Simulation summary

CaF₂ (No. 136) / r²SCAN / hydrostatic pressure coefficient of the energy gap: 57.0 meV/GPa / calculated band-gap deformation potential dE_g/d ln V: -4.01 eV / calculated rate of change of the minimum vertical gap with the natural logarithm of volume: -4.01 eV / incompressibility K: 70.4 GPa; vs measured: CaF2 (Fm-3m): bulk modulus 86.3 GPa (isothermal)